hydroxylated wurtzite ZnO(10-10) with 3.0 singly coordinated (terminal) OH, 3.0 bridging OH and 3.0 H₂O per nm², reaction O-H* + ZrCp(NMe2)3 → O-Zr(C5H5)(NMe2)2* + HNMe2 (first ligand exchange), 1.34 nm² cell by r2SCAN+rVV10 (remark: the saddle covers only a later part of the step; the saddle may be that of another motion) -> transition-state Bader charge of the reacting H atom 0.41 e, transition-state Bader charge of the reacting Zr atom 2.39 e, transition-state Bader charge of the reacting N atom -1.12 e
adsorbate-free (1-102) surface of alpha-phase Al₂O₃, etch step *OH + *OH → *O + H2O(g) (H2O forming from OH and a neighbouring OH; once the site has reacted with 2 HBr), 1.22 nm² cell by r2SCAN+rVV10 (remark: charges from the smooth valence density) -> transition-state Bader charge q of the reacting hydrogen atom 0.67 e
H-precovered InN(0001), reaction site excepted, reaction SiH3* + H* → SiH4(g) (recombinative desorption) at two neighbouring top atoms (In-SiH3 and In-H), H on three top atoms in four, 1.30 nm² cell by r2SCAN+rVV10 (remark: its electronic state is in doubt) -> transition-state Bader charge of the reacting H atom -0.57 e, transition-state Bader charge of the reacting Si atom 2.24 e